{"formula": "Mg5Zn", "sg": "R32", "case": "(10-10) surface, 6.2 Å film", "xc": "DFT (PBEsol)", "surface energy γ [J m⁻²]": 0.78}
{"formula": "Nb3Ag2", "sg": "#139", "case": "(110) slab, 9.5-Å-thick slab", "xc": "DFT (PBEsol)", "surface energy γ [J m⁻²]": 1.90}
{"formula": "L12 VPt3", "case": "(311) slab, 7.0-Å-thick slab", "xc": "PET-OMat-S (machine-learned potential)", "surface energy γ [J m⁻²]": 1.99}
{"formula": "Co3Pt2Al", "sg": "#123", "case": "(101) slab, 10.4-Å-thick slab", "xc": "BLYP", "remark": "doubtful: it includes the strain energy of another functional's geometry", "surface energy γ [J m⁻²]": 1.53}
{"formula": "Ta10W", "sg": "#12", "case": "(001) slab, 18.5-Å-thick slab", "xc": "PET-OMat-S (machine-learned potential)", "surface energy γ [J m⁻²]": 2.57}
{"formula": "rock-salt zinc(II) oxide", "sg": "#225", "case": "(110) slab, 7.6-Å-thick slab", "xc": "MACE-MPA-0 (machine-learned potential)", "surface energy γ [J m⁻²]": 1.44}
{"formula": "ilmenite-type zinc metagermanate", "case": "(10-11) slab, 12.4-Å-thick slab", "xc": "HSEsol", "remark": "doubtful: it includes the strain energy of another functional's geometry", "surface energy γ [J m⁻²]": 1.57}
{"formula": "Pd2Ge3", "sg": "#62", "case": "(001) slab, 9.5-Å-thick slab", "xc": "PET-OMAD-S (machine-learned potential)", "surface energy γ [J m⁻²]": 1.16}
{"formula": "Sc6BiO12", "sg": "#148", "case": "(10-11) slab, 11.9-Å-thick slab", "xc": "MACE-MPA-0 (machine-learned potential)", "surface energy γ [J m⁻²]": 0.99}
{"formula": "SrCu3", "sg": "#166", "case": "(11-20) slab, 8.3-Å-thick slab", "xc": "hybrid DFT (HSE06)", "remark": "doubtful: it includes the strain energy of another functional's geometry", "surface energy γ [J m⁻²]": 0.87}
{"formula": "BaCdBiF", "sg": "#129", "case": "(100) slab, 6.9-Å-thick slab", "xc": "DFT (r2SCAN)", "surface energy γ [J m⁻²]": 0.52}
{"formula": "niobium diarsenide", "sg": "#12", "case": "(110) slab, 9.3-Å-thick slab", "xc": "WC", "remark": "doubtful: it includes the strain energy of another functional's geometry", "surface energy γ [J m⁻²]": 1.56}
{"formula": "TiVO4", "sg": "#20", "case": "(110) slab, 9.2-Å-thick slab", "xc": "hybrid DFT (HSE06)", "remark": "doubtful: it includes the strain energy of another functional's geometry", "surface energy γ [J m⁻²]": 0.79}
{"formula": "Pb3S2Se", "sg": "#71", "case": "(100) slab, 6.3-Å-thick slab", "xc": "DFT (LDA)", "remark": "doubtful: it includes the strain energy of another functional's geometry", "surface energy γ [J m⁻²]": 0.73}
{"formula": "ScTiN", "sg": "#62", "case": "(100) slab, 10.6-Å-thick slab", "xc": "PET-OMat-S (machine-learned potential)", "remark": "doubtful: the cells may differ in a second way, such as a distortion that only some of them made, so their differences needn't come from the stated change", "surface energy γ [J m⁻²]": 1.35}
{"formula": "HfNi3Ge2", "sg": "#194", "case": "(10-10) slab, 10.5-Å-thick slab", "xc": "DFT (r2SCAN)", "surface energy γ [J m⁻²]": 1.73}
{"formula": "MgLaSn", "sg": "#139", "case": "(001) slab, 8.2-Å-thick slab", "xc": "PET-OMat-S (machine-learned potential)", "surface energy γ [J m⁻²]": 0.50}
{"formula": "Ca3InN3", "sg": "#176", "case": "(0001) slab, 10.0-Å-thick slab", "xc": "DFT (r2SCAN)", "surface energy γ [J m⁻²]": 0.63}
{"formula": "Ti4InBiN2", "sg": "P-6m2", "case": "(11-20) surface, 4.8 Å film", "xc": "PET-OMAD-S (machine-learned potential)", "surface energy γ [J m⁻²]": 1.55}
{"formula": "NpCu2Ge2", "sg": "#139", "case": "(100) slab, 8.0-Å-thick slab", "xc": "DFT (LDA)", "remark": "doubtful: it includes the strain energy of another functional's geometry", "surface energy γ [J m⁻²]": 1.86}
{"formula": "Hf3Zr3AuSb2", "sg": "#189", "case": "(10-10) slab, 13.3-Å-thick slab", "xc": "PET-OMat-S (machine-learned potential)", "surface energy γ [J m⁻²]": 1.51}
{"formula": "FeCoPt", "sg": "I4mm", "case": "(110) surface, 3.8 Å film", "xc": "hybrid DFT (HSE06)", "remark": "doubtful: it includes the strain energy of another functional's geometry", "surface energy γ [J m⁻²]": 1.94}
{"formula": "Sc2Ru3In", "sg": "#65", "case": "(100) slab, 4.4-Å-thick slab", "xc": "r²SCAN+D3(BJ)-ATM", "surface energy γ [J m⁻²]": 2.11}
{"formula": "Ti2NbMoC4", "sg": "#166", "case": "(11-20) slab, 4.6-Å-thick slab", "xc": "DFT (PBEsol)", "surface energy γ [J m⁻²]": 3.56}